Simulation summary

Crystal	Symmetry	Case	Method	Calculated VBM–CBM gap [eV]
SnSiO4	P2	+3% uniaxial strain along [100]	DFT (r2SCAN)	2.73
ordered In0.25Ga0.75P	P-4m2	-	PBE+D3(BJ)	1.47
CdAl2HfO6	P-3m1	+3% biaxial strain parallel to (0001)	HSE06@PBE	3.39
Ge8Si7C	Cm	-	DFT (PBEsol)	0.00
ordered In0.5Al0.5Sb	P-4m2	-2.25% biaxial strain parallel to (001)	HSE06@PBE	0.95
CdSbSnBr	Pmmn	-	DFT (PBE)	0.00
ordered HfW0.5Mo1.5N3	P3m1	under uniaxial strain of +1.6% in the [0001] direction	vdW-DF2	0.00
ordered Ge1.5Si1.5N4	Pm	under uniaxial strain of -2% in the [001] direction	PBE0@PBE	5.62